Within DFT (r2SCAN), Be1 Hg2 Te3 (#139) is found to have a ΔE_f of 0.08 eV/atom.
Ni2 S1 Se3 (#12) (C2/m order with 33% unlike pairs) was studied in BEEF-vdW (remark: doubtful: it includes the strain energy of another functional's geometry), where its ΔE_f equals -0.21 eV/atom.
Sn3HfS3Se5 (P3m1) was studied in hybrid DFT (HSE06) (remark: doubtful: it includes the strain energy of another functional's geometry), where its ΔE_f equals -0.69 eV/atom.
Within DFT (r2SCAN), Ga1 Pb1 Pt4 Y2 (#164) is found to have a ΔE_f of -0.99 eV/atom.
Within hybrid DFT (HSE06), LaBiO3 (C2/m) is found to have a ΔE_f of -2.32 eV/atom.
Al1 Cr3 Mn2 S8 (#166) was studied in hybrid DFT (HSE06), where its ΔE_f equals -1.16 eV/atom.
Within DFT (LDA), Mg1 Se2 Te2 Zn3 (#156) (remark: doubtful: it includes the strain energy of another functional's geometry) is found to have a ΔE_f of -0.57 eV/atom.
Within LAK, Zr3TiSe8 (P-43m) is found to have a ΔE_f of -1.11 eV/atom.
Within PET-MAD-S 1.6 (machine-learned potential), F6 Hg1 Mo1 (#225) (remark: doubtful: it includes the strain energy of another functional's geometry) is found to have a ΔE_f of -2.29 eV/atom.
Within DFT (r2SCAN), Zn3HfSnO7 (I4mm) is found to have a ΔE_f of -1.69 eV/atom.
Ni4 Ru1 Ta1 (#216) was studied in LAK (remark: doubtful: it includes the strain energy of another functional's geometry), where its ΔE_f equals -0.13 eV/atom.
Within DFT (r2SCAN), Bi2 Mo1 O6 (#41) is found to have a ΔE_f of -1.79 eV/atom.
Within HSE06+D3(BJ), C6H4BrN3 (#43) is found to have a ΔE_f of 0.14 eV/atom.
Ag1 S4 Sb2 (#166) was studied in rev-vdW-DF2 (remark: doubtful: the reference from which the result counts may be unsound), where its ΔE_f equals -0.29 eV/atom.
Within vdW-DF-cx, TaRh2 (Immm) (remark: doubtful: it includes the strain energy of another functional's geometry) is found to have a ΔE_f of -0.41 eV/atom.
Cu7 Pt5 (#8) was studied in DFT-PBEsol, where its ΔE_f equals -0.10 eV/atom.
Ag2 Al4 Ni1 (#166) was studied in PET-OMat-S (machine-learned potential), where its ΔE_f equals -0.14 eV/atom.
Within hybrid DFT (HSE06), LaInSe2 (Pm) (remark: doubtful: it includes the strain energy of another functional's geometry) is found to have a ΔE_f of -1.54 eV/atom.
Within DFT (r2SCAN), Bi1 O1 S2 Sb1 (#36) is found to have a ΔE_f of -0.65 eV/atom.
Within DFT-PBEsol, Ca6Mg2N (Fm-3m) is found to have a ΔE_f of -0.33 eV/atom.
Cu1 Ga4 In1 Se8 (#111) was studied in BLYP, where its ΔE_f equals -0.59 eV/atom.
Within MS1, Ag1 Sn1 (#65) is found to have a ΔE_f of 0.07 eV/atom.
Br6 Cs2 Th1 (#225) was studied in DFT (r2SCAN), where its ΔE_f equals -2.23 eV/atom.
F5 Sb1 Sn1 (#1) was studied in vdW-DF-C09 (remark: doubtful: it includes the strain energy of another functional's geometry), where its ΔE_f equals -2.34 eV/atom.